Crystal; Space group; System; Theory; Remark; log₁₀ c_v for 50% F trapping at 100 °C (c_v in vacancies per host atom); log₁₀ c_v for 50% F trapping at 400 °C (c_v in vacancies per host atom); log₁₀ c_v for 50% F trapping at 800 °C (c_v in vacancies per host atom)
vanadium nitride; P-6m2, hexagonal; F bound to the N vacancy; PBEsol on rescaled r²SCAN geometries; not checked against measurements; -76.1; -42.5; -27.0